First-principles data

Task: estimate the DFT (PBEsol) result for SiGe in Pm (-3% uniaxial strain along [001]).
Answer: lattice parameter a 6.780 Å, lattice constant b 3.970 Å, c 6.595 Å, crystal density 3.966 g/cm³, mean nearest-neighbour distance 2.369 Å and minimum distance from Si to its nearest neighbors 2.345 Å